DFT results

Task: estimate the HSE06+D3(BJ) result for the P_S defect (next to 3 Hf) in trigonal HfSn2S2Se4 [P3m1] (site fraction 1/8) (remark: doubtful: a missing or small moment may come from starting with too little spin, or none).
Answer: calculated maximum gap around the Fermi energy 1.036 eV, total magnetization of the cell 0.000 μ_B and largest local magnetic moment (spin contribution) 0.000 μ_B

Q: What does DFT (PBEsol) give for a (110)-oriented surface of tetragonal MgSc2Fe [P4/mmm] (4.4 Å slab)?
A: The surface energy is 1.3 J/m^2.

Q: What does DFT (PBEsol) give for a (110)-oriented surface of tetragonal ScZrP2 [P4/mmm] (10.5 Å slab) (remark: doubtful)?
A: The vacuum work function is 3.8 eV.

Task: estimate the DFT (PBEsol) result for a neutral Pt-on-Au antisite in Ca2PtAuN [P4/mmm] (30-atom cell, from the pure elements).
Answer: defect formation enthalpy ΔH_f 0.1 eV

Q: What does optB88-vdW give for rhombohedral HgGa4P4Se [R3m]?
A: The harmonic average of the effective mass of holes over crystal directions is 0.239 m₀.

Q: What does SevenNet-0 (machine-learned potential) give for orthorhombic RbSr2TaO5 [Immm]?
A: The softest optical mode frequency at q = 0 (negative if unstable) is 68.83 cm-1.

Task: estimate the r2SCAN meta-GGA result for the Si_Ga defect (site 1 of 3) in rhombohedral InGa3As3Sb [R3m] (site fraction 1/12).
Answer: lattice parameter a 4.175 Å, cell length c 41.01 Å, mean distance between the dopant and its 4 nearest neighbours 2.506 Å and atomic volume change ΔΩ/Ω_0 0.381 %

Q: What does DFT (PBEsol) give for Mo substituting for Sn in SrSnO3 [Imma] (1 in 8) (remark: doubtful: the cell isn't fully relaxed)?
A: The total magnetization of the cell is 1.926 μ_B and the largest local magnetic moment (spin contribution) is 1.092 μ_B.